{"formula": "TiPt2Ge", "sg": "Fm-3m", "xc": "r2SCAN meta-GGA", "density [g/cm³]": 13.60, "cohesive energy [eV/atom]": 5.54, "states at Fermi level [per eV per atom]": 0.69}
{"formula": "Y2MgTe4", "sg": "Fd-3m", "case": "(111) surface", "xc": "r2SCAN meta-GGA", "surface energy [J/m²]": 0.53}
{"formula": "Bi3Mg5Ca", "sg": "Amm2", "xc": "r2SCAN meta-GGA", "density [g/cm³]": 5.38, "energy above competing phases [meV/atom]": 177, "cohesive energy [eV/atom]": 2.25, "states at Fermi level [per eV per atom]": 0.34}
{"formula": "Pb2S", "sg": "P6_3/mmc", "xc": "r2SCAN+rVV10", "volume [Å³ per atom]": 26.8}
{"formula": "La5Sb4P", "sg": "R3m", "xc": "r2SCAN+rVV10", "density [g/cm³]": 6.05, "energy above competing phases [meV/atom]": 21, "cohesive energy [eV/atom]": 5.15, "states at Fermi level [per eV per atom]": 0.06}
{"formula": "gamma′-PtFe3N", "case": "double counting: fixed, bands: r2scan, kelvin: 600", "xc": "r2SCAN+DMFT at 600 K with no U on the anions and a fixed double counting", "magnetic ions' share of the states at the poorer edge of the gap by DMFT, taken as 0 if there is no gap or a wide band sets it [%]": 0.00}
{"formula": "BaSn2As2", "sg": "R-3m", "xc": "r2SCAN+rVV10", "bulk modulus [GPa]": 45}
{"formula": "ThMn4C4", "sg": "I4/m", "case": "(130) surface", "xc": "r2SCAN meta-GGA", "work function [eV]": 3.44}
{"formula": "BeCo4Si8", "sg": "Pm-3m", "xc": "r2SCAN meta-GGA", "volume [Å³ per atom]": 11.8}
{"formula": "monoclinic As2Se3", "sg": "P21/c", "xc": "the RPA on two polymorphs", "correction by the RPA to the energy above the start [meV per atom]": 0.0, "energy above the start by the RPA [meV per atom]": 0.0}
{"formula": "Pt3ThB2", "sg": "Cmmm", "case": "spin-restricted", "xc": "r2SCAN meta-GGA", "volume [Å³ per atom]": 14.7}
{"formula": "PtNi4Co", "sg": "Cmmm", "xc": "r2SCAN meta-GGA", "formation energy [eV per atom]": -0.05}
{"formula": "SnVO2", "sg": "P-1", "xc": "r2SCAN+U+rVV10", "formation energy [eV per atom]": -1.86}
{"formula": "Cr4AlLiS8", "sg": "F-43m", "xc": "r2SCAN meta-GGA", "formation energy [eV per atom]": -1.18}
{"formula": "Y2Ba3P4", "sg": "C2/c", "xc": "PET-MAD, harmonic, on a structure that the potential relaxed and DFT didn't", "lowest optical phonon at Γ (negative if imaginary) by a learned potential [cm⁻¹]": 46, "highest phonon at Γ without the LO shift by a learned potential [cm⁻¹]": 303, "lowest phonon among the waves that double the cell (negative if imaginary) by a learned potential [cm⁻¹]": 30, "most imaginary phonon (negative, or 0 if there is none) by a learned potential [cm⁻¹]": 0, "top of the phonon spectrum by a learned potential [cm⁻¹]": 314, "mean phonon frequency by a learned potential [cm⁻¹]": 151}
{"formula": "Rh5NiMg2Si2", "sg": "P4/mbm", "xc": "DFT (PBEsol)", "formation energy [eV per atom]": -0.53}
{"formula": "CuMnCrO4", "sg": "Imma", "xc": "r2SCAN+U", "largest atomic moment [μB]": 2.98, "magnetisation [T]": 0.97, "lead of parallel spins over the best other order [meV per magnetic atom]": 14}
{"formula": "RuPoBr6", "sg": "R3", "xc": "r2SCAN+rVV10", "net magnetic moment [μB per atom]": 0.00}
{"formula": "Be5BO5N", "sg": "P3m1", "xc": "r2SCAN meta-GGA", "bulk modulus [GPa]": 249}
{"formula": "Ga4Si", "sg": "Pmma", "xc": "r2SCAN meta-GGA", "volume [Å³ per atom]": 18.4}
{"formula": "VRuAlO5", "sg": "P2/c", "xc": "r2SCAN+U", "largest atomic moment [μB]": 0.83, "magnetisation [T]": 0.00, "size of the spin polarisation at Fermi level [%]": 99}
{"formula": "Cr2Y2O7", "sg": "I4_1/a", "xc": "r2SCAN+U", "volume [Å³ per atom]": 11.2}
{"formula": "Sc2Cr3Ge4", "sg": "Pnma", "case": "double counting: fixed, bands: pbesol, kelvin: 600", "xc": "PBEsol+DMFT at 600 K with a fixed double counting, paramagnetic", "paramagnet's gap by DMFT [eV]": 0.0, "mass enhancement by DMFT": 3.10, "electronic heat capacity coefficient γ by DMFT, per formula unit [mJ/(mol K²)]": 34.5, "paramagnet's largest lasting local moment along one axis by DMFT [μB]": 1.81, "largest instantaneous local moment along one axis by DMFT [μB]": 2.74}
{"formula": "Ba2GaSbO6", "sg": "Fm-3m", "xc": "DD-r2SCANH with spin-orbit coupling", "theoretical band gap [eV]": 3.06}
{"formula": "GaSrO", "sg": "R-3m", "xc": "r2SCAN meta-GGA", "volume [Å³ per atom]": 19.2}
{"formula": "Au5NiCaAs3", "sg": "P2_1/c", "xc": "r2SCAN meta-GGA", "density [g/cm³]": 11.49, "energy above competing phases [meV/atom]": 69, "cohesive energy [eV/atom]": 3.56, "states at Fermi level [per eV per atom]": 0.29}
{"formula": "Sn3Ge5", "sg": "I4/mmm", "xc": "r2SCAN meta-GGA", "formation energy [eV per atom]": 0.30}
{"formula": "MgV2S3", "sg": "R-3c", "xc": "r2SCAN meta-GGA", "bulk modulus [GPa]": 92}
{"formula": "TaFe2Ca2N5", "sg": "P2_1", "xc": "HSE06 hybrid DFT", "formation energy [eV per atom]": -0.82}
{"formula": "Mn3C2N", "sg": "P-6m2", "case": "double counting: fixed, bands: pbesol, kelvin: 600", "xc": "PBEsol+DMFT at 600 K with a fixed double counting, paramagnetic", "paramagnet's gap by DMFT [eV]": 0.0, "mass enhancement by DMFT": 1.52, "electronic heat capacity coefficient γ by DMFT, per formula unit [mJ/(mol K²)]": 11.4, "paramagnet's largest lasting local moment along one axis by DMFT [μB]": 0.45, "largest instantaneous local moment along one axis by DMFT [μB]": 2.05}
{"formula": "GeSb4Se4", "sg": "P3m1", "xc": "r2SCAN+D4", "net magnetic moment [μB per atom]": 0.00}
{"formula": "Ga5As3P2", "sg": "Imm2", "case": "light: lamp, lifetime: 1, gap: HSE06, bands: semilocal", "xc": "AMSET (on r2SCAN's bands)", "mobility of electrons in the cell [cm²/(V s)]": 4020.7, "mobility of holes in the cell [cm²/(V s)]": 370.5}